Calculated properties

r²SCAN run on SnMnSe4 [#12], neutral Sn-site vacancy (VSn), 36-atom supercell, elemental reference states (remark: doubtful: it includes the strain energy of another functional's geometry) finished: formation enthalpy = 3.64 eV
OFR2 run on Ca2Ir2GaSi [P4mm], neutral Si-on-Ga antisite, 24-atom cell, from the pure elements (remark: doubtful: it includes the strain energy of another functional's geometry) finished: formation enthalpy = -0.46 eV
PET-OMat-S (machine-learned potential) run on Ru6NbTa2Ti3 [#139], neutral Ti-site vacancy (VTi) (site 1 of 2), 24-atom supercell, elemental reference states finished: formation enthalpy = 2.03 eV
GGA-PBEsol run on BiYO2F2 [#115], neutral Bi-site vacancy (VBi), 24-atom supercell, elemental reference states finished: formation enthalpy = 3.98 eV
r²SCAN run on In2Pd3La [#194], neutral In-site vacancy (VIn), 36-atom supercell, elemental reference states finished: formation enthalpy = 1.97 eV
HSE run on InZr3N2 [#194], neutral Zr-site vacancy (VZr) (3-fold site), 36-atom supercell, elemental reference states (remark: doubtful: it includes the strain energy of another functional's geometry) finished: formation enthalpy = 2.61 eV
r²SCAN+rVV10 run on Mo3Nb2 [#123], neutral Mo-site vacancy (VMo) (site 4 of 4), 40-atom cell, Mo-rich growth conditions (remark: doubtful: it includes the strain energy of another functional's geometry) finished: formation enthalpy = 3.36 eV
r²SCAN+rVV10 run on Ir5CrMo2 [#38], neutral Cr-on-Mo antisite (CrMo) (next to 2 Cr, 8 Ir and 2 Mo), 32-atom supercell, elemental reference states (remark: doubtful: it includes the strain energy of another functional's geometry) finished: formation enthalpy = 0.58 eV
HSE run on TaCo4Ag [F-43m], neutral Ag-on-Ta antisite, 24-atom cell, from the pure elements (remark: doubtful: it includes the strain energy of another functional's geometry) finished: formation enthalpy = -0.03 eV
MS1 run on Al5In2P4As3 [#160], neutral In-site vacancy (VIn) (site 2 of 2), 42-atom supercell, elemental reference states (remark: doubtful: it includes the strain energy of another functional's geometry) finished: formation enthalpy = 2.51 eV
HSE run on Ti2HfO6 [#8], neutral Ti-site vacancy (VTi) (site 1 of 2), 36-atom supercell, elemental reference states (remark: doubtful: the cell isn't fully relaxed) finished: formation enthalpy = 16.02 eV
r²SCAN+rVV10 run on Co3Cr [#123], neutral Cr-site vacancy (VCr), 32-atom cell, Co-rich growth conditions (remark: doubtful) finished: formation enthalpy = 0.71 eV